compound & symmetry & system & theory & electron affinity χ [eV] \\
\hline
Be$_2$Se$_3$Zn & Cc & (010) facet, 5.6 Å film & optB86b-vdW & 3.9 \\
O$_7$V$_2$Y$_2$ & C2/m & (110) facet, 10.7 Å film & PBEsol & 2.9 \\
Be$_2$HgS$_6$Zn$_3$ & C2 & (100) facet, 16.7 Å film & r2SCAN & 3.7 \\
NaSnF2Cl & P21/m & (110) surface, 10.0 Å film & HISS & 1.8 \\
Pb$_2$SSnTe$_2$ & P-3m1 & (11-20) facet, 8.8 Å film & revTPSS & 3.6 \\
LuH2Br & R-3m & sheet, 2 layers & r²SCAN+D3(BJ) & 3.0 \\
KCoCl3 & P63/mmc & (10-10) surface, 11.8 Å film & HSE06 & 2.6 \\
F$_3$In$_2$ & C2/m & (010) facet, 8.6 Å film & PBEsol & 3.8 \\